r2SCAN run on SrMg22Zn6 (#225) finished: ε″ (interband, 3 eV) = 4.9, ε″ (interband, 5 eV) = 1.3
r2SCAN run on CrIrAl2 (#225) finished: ε″ (interband, 0.5 eV) = 23, ε″ (interband, 0.75 eV) = 19, ε″ (interband, 1 eV) = 18, ε″ (interband, 1.25 eV) = 17, ε″ (interband, 1.5 eV) = 15, ε″ (interband, 2 eV) = 12
r2SCAN run on Ag6(BO4)(SO4) (#141) finished: ε″ (interband, 0.5 eV) = 5.1, ε″ (interband, 0.75 eV) = 6.9, ε″ (interband, 1 eV) = 2.9, ε″ (interband, 1.25 eV) = 1.1, ε″ (interband, 1.5 eV) = 1.9, ε″ (interband, 2 eV) = 1.4
r2SCAN run on Ca2Ir2ZnIn3 (#8) finished: ε″ (interband, 0.5 eV) = 57, ε″ (interband, 0.75 eV) = 41, ε″ (interband, 1 eV) = 27, ε″ (interband, 1.25 eV) = 22, ε″ (interband, 1.5 eV) = 17, ε″ (interband, 2 eV) = 16
r2SCAN run on Ba3Au4Ge2 (#12) finished: ε″ (interband, 0.5 eV) = 60, ε″ (interband, 0.75 eV) = 55, ε″ (interband, 1 eV) = 27, ε″ (interband, 1.25 eV) = 15, ε″ (interband, 1.5 eV) = 16, ε″ (interband, 2 eV) = 15
r2SCAN run on Sc5Pt6In (Immm) finished: ε″ (interband, 0.5 eV) = 124, ε″ (interband, 0.75 eV) = 58, ε″ (interband, 1 eV) = 29, ε″ (interband, 1.25 eV) = 15, ε″ (interband, 1.5 eV) = 10, ε″ (interband, 2 eV) = 7.3
r2SCAN run on YZr2Pb (Cmcm) finished: ε″ (interband, 0.5 eV) = 42, ε″ (interband, 0.75 eV) = 40, ε″ (interband, 1 eV) = 33, ε″ (interband, 1.25 eV) = 30, ε″ (interband, 1.5 eV) = 26, ε″ (interband, 2 eV) = 20
r2SCAN run on MgCo2Al (#123) finished: ε″ (interband, 3 eV) = 9.4, ε″ (interband, 5 eV) = 8.7
r2SCAN run on ScNiRh2 (#123) finished: ε″ (interband, 0.5 eV) = 45, ε″ (interband, 0.75 eV) = 56, ε″ (interband, 1 eV) = 63, ε″ (interband, 1.25 eV) = 52, ε″ (interband, 1.5 eV) = 34, ε″ (interband, 2 eV) = 18
r2SCAN run on Y4SiS3 (#139) finished: ε″ (interband, 0.5 eV) = 18, ε″ (interband, 0.75 eV) = 9.3, ε″ (interband, 1 eV) = 4.9, ε″ (interband, 1.25 eV) = 2.8, ε″ (interband, 1.5 eV) = 3.6, ε″ (interband, 2 eV) = 5.7
r2SCAN run on Sr2MgIn3Ga4 (#115) finished: ε″ (interband, 0.5 eV) = 42, ε″ (interband, 0.75 eV) = 24, ε″ (interband, 1 eV) = 19, ε″ (interband, 1.25 eV) = 23, ε″ (interband, 1.5 eV) = 27, ε″ (interband, 2 eV) = 30
r2SCAN run on Sc5RhPt4 (#123) finished: ε″ (interband, 0.5 eV) = 61, ε″ (interband, 0.75 eV) = 18, ε″ (interband, 1 eV) = 15, ε″ (interband, 1.25 eV) = 9.6, ε″ (interband, 1.5 eV) = 7.9, ε″ (interband, 2 eV) = 6.7